Calculated properties

r²SCANh predicts that tetragonal AgNTeTh in P4/nmm has a magnetization M of 0.00 μB per atom. r²SCAN predicts that orthorhombic B2FeMn2Ni in Fmm2 has a magnetization M of 1.01 μB per atom. r²SCAN+rVV10 gives Zn7CoTe8 in F-43m a magnetization M of 0.00 μB per atom. HSE predicts that monoclinic Cd3GeHgTe6 in C2 has a magnetization M of 0.00 μB per atom. HSE06+D3 gives LiHg2GaS4 in I-42m a magnetization M of 0.00 μB per atom. r²SCAN predicts that cubic HfO8Pd6 in Fm-3m has a magnetization M of 0.00 μB per atom. r²SCAN+rVV10 gives B2 CuY a magnetization M of 0.00 μB per atom. r²SCAN gives antiperovskite Mg3NSb a magnetization M of 0.00 μB per atom. r²SCAN+rVV10 gives trigonal As2Mg2Sn in P-3m1 a magnetization M of 0.00 μB per atom. r²SCAN predicts that Sn4WO11 in P21/c has a magnetization M of 0.00 μB per atom. r²SCAN gives tetragonal FePTa4 in P4/mcc (remark: the magnetic order is undecided) a magnetization M of 0.00 μB per atom. r²SCAN+rVV10 predicts that orthorhombic BaMgP2Sr in Cmc21 has a magnetization M of 0.00 μB per atom. r²SCAN predicts that tetragonal FeIrMnSi in P4/nmm (remark: the magnetic order is undecided) has a magnetization M of 0.00 μB per atom. r²SCAN gives tetragonal Al2NdZn2 in I4/mmm (remark: 4f moments left out) a magnetization M of 0.00 μB per atom. r²SCAN predicts that orthorhombic BrIn in Cmcm has a magnetization M of 0.00 μB per atom. r²SCAN gives cubic Al12Li4Mg12Y in I-43m a magnetization M of 0.00 μB per atom. DFT-LDA gives YPt2Be2 in I4/mmm a magnetization M of 0.00 μB per atom. r²SCAN gives GdNbO3 in P21 a magnetization M of 0.00 μB per atom. r²SCANh predicts that monoclinic HgO5Si2 in P21/c has a magnetization M of 0.00 μB per atom. r²SCAN predicts that monoclinic Ba6GePPt in C2 (remark: the magnetic order is undecided) has a magnetization M of 0.10 μB per atom. r²SCAN gives triclinic La2Mo2O12TaTl in P-1 a magnetization M of 0.00 μB per atom. r²SCAN gives cubic Ca4H12LiNi3 in Im-3m a magnetization M of 0.00 μB per atom. r²SCAN+rVV10 predicts that tetragonal GaGe2LiN4 in I-42m has a magnetization M of 0.00 μB per atom. r²SCAN+rVV10 predicts that VPS3 in C2/m has a magnetization M of 0.00 μB per atom.